We ran HSE06 hybrid DFT on an atomically thin sheet of In2SeTe (remark: doubtful) and found that its EA is 3.8 eV. We ran GGA-PBE on B2NP (space group #160) and found that its unit cell dimension a is 2.914 Å, its unit-cell parameter c is 14.47 Å, its ρ_calc is 3.118 g/cm^3, its mean nearest-neighbour distance is 1.694 Å and its mean bond length at the P site for 4-fold coordination is 1.882 Å. When C2SiW (space group #122) is calculated with GGA-PBEsol, the electronic density of states near the Fermi level (within about 0.4 eV) is 0.568 states/eV per atom. When NiV2 (space group #225) is calculated with RPBE (remark: doubtful: it includes the strain energy of another functional's geometry), the ΔE_f is 0.5 eV atom⁻¹.